According to DD-RSH-CAM, a copper-on-scandium substitution in cubic Sc2O3 (Ia-3, No. 206) (at the 8a Wyckoff position with 6 O nearest neighbours, average distance 2.12 Å) (remark: this method missed its lab check on levels) has a FWHM at 300 K of the luminescence from electron capture by a centre of charge 0 of 0.81 eV.
According to r²SCAN on r²SCAN+rVV10 geometries, a surface O atom (bonded to Ga and In, and to Zn of the adsorbate; 1.0 Å below the adsorbate-free surface's top heavy atom; one of 2 alike) beside reacted ZnEt2 (split into C2H5Zn (on O) and C2H5 (on In)) on pristine am-InGaZnO4 surface (surface coverage 0.86 nm⁻²) (remark: one small patch, and a learned potential made the glass; other products may be lower) has a ground-state Bader charge of O of -1.27 e, a Bader charge on core-ionised O, counting the hole's positive charge of -0.78 e and a full span of initial-state O 1s XPS shifts within the set of like atoms (highest − lowest) of 0.27 eV.
At the HSE06 level, N on O's site in amorphous Ga-Zn oxide (Ga:Zn = 2:1) (at an O site originally bonded to Ga at 1.84 Å, Ga at 1.88 Å, Zn at 1.96 Å) (remark: a learned potential made the glass; not checked against measurements, and a related check on crystals missed; one site in one model) shows a trap level Et − Ev (+1/−1) of 1.26 eV.
At the r2SCAN level, the Σ27 (115)[1-10] symmetric tilt grain boundary in CsCl-type RuAl shows a largest interstitial void radius, measured to the nearest nucleus of 1.99 Å.
According to rev-vdW-DF2, CCHCHCHCCHCHC on Rh(111) with 4.0 preadsorbed N atoms per nm² (surface cell area 1.01 nm²) (remark: the layer rearranges into a higher form than its reference, and a lower one may exist) has a nearest-neighbour C_ads–Rh_surf distance of 1.93 Å and a longest C-C bond length in the adsorbate of 1.45 Å.
At the r2SCAN level, an O atom (bonded to 3 Hf at 2.04 to 2.21 Å; 3.1 Å from the defect's centre; 4.3 Å into the monoclinic HfO2(001) from the electrode's outer plane) at Al on Hf's site (2.8 Å into the monoclinic HfO2(001) from the electrode's outer plane) in a stack of (001)-oriented monoclinic HfO2 between (001)-oriented Ti3AlC electrodes (remark: one small model of the interface; the stack's own moments are left out) shows a ground-state Bader charge of O of -1.34 e and an occupancy gain of the atom carrying the core hole (states within about ±1 eV of EF) of 0.00.
At the r2SCAN level, SiC (P6_3mc, No. 186) (4H structure, (10-10) plane under equal biaxial tensile strain, unconstrained out of plane) (remark: not checked against measurements; approximate; only a few wavevectors were tested) shows a Cauchy stress at the first lattice instability (elastic type) of 46.4 GPa and an in-plane equibiaxial strain ΔL/L0 at which the lattice first becomes unstable of 15.8 %.
At the r²SCAN-D4//ωB97X-D3(BJ) level, dissociative electron attachment to gas-phase SeH(CF3) yielding H⁻ and Se(CF3) (remark: not checked against measurements) shows a reaction threshold energy from thermochemistry at 0 K of 2.58 eV.
At the r²SCAN+rVV10 level, the reaction [C4H9S]* + Ru(dmbd)(CO)3 → [C4H9S]Ru(dmbd)(CO)2* + CO (Ru(dmbd)(CO)3 = tricarbonyl(2,3-dimethylbutadiene)ruthenium) at a full inhibitor layer of butanethiol (bound by BuSH → C4H9S* + ½ H2; 6.1 per nm²), less one molecule per cell, on bare Cu(111) (1.48 nm² cell) (remark: not checked against measurements; a higher saddle may lie on the way; a spectator ligand has slipped on or left its metal) shows a ΔETS (vs. separated reactants) of 2.52 eV and a surface reaction barrier starting from the adsorbed state of 3.13 eV.
At the ωB97M-V//ωB97X-D3(BJ) level, the dissociation of Ta(O)H2⁻ into Ta(O)H⁻ and H in the gas phase (remark: not checked against measurements; a ground state's spin is unsure; spin-contaminated) shows a 0 K dissociation energy of 3.26 eV.
According to r²SCAN ΔSCF, a Si atom (bonded to 2 O at 1.66 to 1.73 Å and 3 Mo at 2.38 to 2.97 Å; 2.0 Å into the amorphous SiO2 from the electrode's outer plane) in a stack of amorphous SiO2 between Mo(110) electrodes with 1.8 more O per nm² (remark: atoms' shifts narrowly missed their lab check; one small model of the interface; the stack has a lower, rebuilt form; the oxide's binding energies are probably too high) has a Si 2p CEBE (zero at EF, scale calibrated to one measured line) of 100.87 eV.
At the harmonic transition-state theory on rev-vdW-DF2 level, Cl loss from MoOCl4* to give MoOCl3* and Cl* on the Si-terminated (112) facet of tetragonal-phase MoSi2 already carrying 19.4 Mo adatoms per nm² (surface cell area 1.24 nm²) (remark: this method missed its lab check on clean surfaces' barriers; the surface itself rearranges; the layer rearranges into a lower form than its reference; an adsorbed state may be short-lived; it may split as it lands; the saddle has no imaginary mode on a rigid slab; an earlier saddle may be higher; may be too fast, as any rise to the separated fragments isn't counted) shows a log10 kf(200 °C) in s⁻¹ of 12.0, a log10 kf(300 °C) in s⁻¹ of 12.1 and a log10 kf(400 °C) in s⁻¹ of 12.2.
According to rev-vdW-DF2 with HSE06 band edges, interstitial molybdenum in AlIn3As4 (P-43m, No. 215) (ordered alloy, elemental reference states for all atomic chemical potentials) (remark: a lower state may be missing; not checked against measurements) has an energy of defect formation with the Fermi level at the gap centre of 3.50 eV and a most stable charge state with the Fermi level at midgap of 2 e.
According to HSE06 (partly with r²SCAN force constants) + T-matrix and Boltzmann transport, a carbon-on-gallium substitution in zinc-blende GaAs (F-43m, No. 216) (uncharged, spin moment 1 μB per defect, 1e20 defects per cm³) (remark: the same calculation in r2SCAN missed its lab check; leaves out scattering by the defect's spin or reorientation; the change in the bonds probably reaches beyond the atoms calculated; from a small supercell, whose images affect the defect strongly) has a lattice thermal conductivity κL at 300 K in the mass-only approximation for defect scattering of 38.2 W/mK and a LTC at 300 K with the defect modelled solely by changes in interatomic force constants of 30.4 W/mK.
According to r²SCAN+rVV10, a phosphorus-on-molybdenum substitution in 3R-MoS2 has a shortest P–S bond length, q = 0 of 2.20 Å, a magnitude of the P displacement from its lattice site for defect charge 0 of 0.64 Å, a shortest P–S bond length, q = -1 of 2.21 Å and a magnitude of the P displacement from its lattice site for defect charge -1 of 0.61 Å.
At the r²SCAN-D4//PBE0-D3(BJ) level, the gas-phase reaction [V(OiPr)4]2 → 2 V(OiPr)4 (remark: not checked against measurements; a ground state's spin is unsure) shows a ΔH_298K of dissociation of 92.9 kJ/mol.
According to a collision-limit estimate on CCSD(T)//PBE0-D3(BJ) with Lindemann falloff, the gas-phase reaction WOI4 → WI4 + O (remark: not checked against measurements) has a log10 of the upper-bound first-order rate constant (s⁻¹) at 300 °C under 100 Pa of N2 of -32.7.
According to r²SCAN+rVV10, a bilayer of MoSSe (S-Mo-Se from the bottom) on WSe2 in AbA AbA stacking (stacking written from the bottom layer up, anion sites capitalized, lattice mismatch fully accommodated by strain) (remark: not checked against measurements) has an E − E(AbA BcB) of 76.02 meV per unit cell, a vertical distance between the nearest atomic planes of adjacent layers of 3.783 Å and a Δφ (electrostatic potential in vacuum, above minus below) of 667.4 mV.
At the LAK level, Rh3Te4 (C2/m, No. 12) (r2SCAN-relaxed structure, b < c < a) shows an average Fermi velocity of 5.84 ×10⁵ m/s.
At the optB88-vdW//rev-vdW-DF2 level, the reaction Ru(acac)* + H* → Ru* + Hacac* on Ru/Si-terminated CsCl-type RuSi(110) (Hacac: acetylacetone (enol), acac: acetylacetonate) (remark: the same calculation in rev-vdW-DF2 missed its lab check; only an estimate, as no saddle converged) shows an activation energy Ea (reference: reactants adsorbed separately) of 1.61 eV.
At the HSE06-D3(BJ)//r²SCAN+rVV10 level, the etch step (*Si)2(*SiH)GeF + HF(g) → (*Si)(*SiH)GeF2 + *SiH (HF breaking the Ge-Si back bond; Ge in place of the reacting Si atom) on dimer-reconstructed Si(100)-(2×1) surface with each dimer atom capped by one H (1.18 nm² surface cell) (remark: not checked against measurements) shows a reactant adsorption energy before reaction (negative means binding) of -0.48 eV and a reaction energy referenced to the separated reactants of 0.17 eV.
At the RPBE on r²SCAN+rVV10 geometries level, one Mn atom on substrate-free monolayer 1H-MoSe2 with a Mo-centred vacancy including three of its first-shell Se atoms (cut from the top face) (remark: not checked against measurements; the top is a crossing of two electronic states; assumes that the spin changes freely; leaving the opening costs more; this method shows no barrier at that structure) shows a penetration barrier from above, relative to the landing site of -0.03 eV and an Ea for penetration of the sheet from below, from the landing site of -0.03 eV.
At the r²SCAN ΔSCF on r²SCAN+rVV10 geometries level, a surface Hf atom (bonded to 6 O and H, and to C of the adsorbate; 1.8 Å below the adsorbate-free surface's top heavy atom) beside the adsorbed product of the step O-H* + Hf(MeCp)2Me(OMe) → O-Hf(MeCp)Me(OMe)* + MeCpH on hydroxylated monoclinic HfO2(-111), with 2.3 terminal OH and 2.3 bridging OH per nm² (coverage 0.76 per nm²) (remark: its lab check passed, but had no case like this; its calibration, in a metal, may not carry over; the product may have lower forms; less sure for a transition metal in a compound) shows a Hf 4f7/2 core ionization energy (relative to the vacuum level of the surface with no adsorbate, calibrated using one experimental peak) of 21.47 eV.
At the LC-ωPBE-D3(BJ)/SMD//B3LYP-D4 with no outer waters and a literature proton hydration energy level, aqueous-phase dissociation according to [Cu(C3H4N2)(H2O)3]⁺ ⇄ H⁺ + [Cu(C3H4N2)(OH)] + 2 H2O (ligand, in any protonation state: pyrazole) (remark: the same calculation in ωB97M-V/SMD missed its lab check; the method's mean absolute error on like measurements is 4.1 log units) shows an acid dissociation constant (pKa) at 25 °C of 5.8.